Q: What does PET-OMat-S (machine-learned potential) give for Zn3SnMg2S3Se3 in P31m (remark: doubtful: the cell and its end members may not have kept one structure)?
A: The energy of mixing from MgZnSSe and SnZnSSe in the P3m1 structure is 50.20 meV/atom.

Q: What does PBE+D3(BJ) give for MgSn2Zn3S3Se3 in P31m (remark: doubtful: the cell and its end members may not have kept one structure)?
A: The energy of mixing from MgZnSSe and SnZnSSe in the P3m1 structure is 53.84 meV/atom.